DFT results

compound  case  functional  remark  result
free-standing α-Al2O3(01-12) slab (corundum, R-3c) with 7 cation layers  indices defined for lattice constants 4.8, 4.8, 13.0 Å, nothing adsorbed  one-shot HSE06 on r²SCAN+rVV10 orbitals and geometries  not checked against measurements  γ_surf (mean of both faces) 2.2 J/m2; energy relative to the bulk α (corundum, R-3c) phase 470.3 meV per cation
B and Gd co-doped wurtzite AlN (4.17% and 4.17% of cation sites, respectively)  0 GPa, Al44B2Gd2N48 quasirandom supercell, single configuration  LDA  not checked against measurements  lattice parameter a 3.095 angstrom; c 4.950 angstrom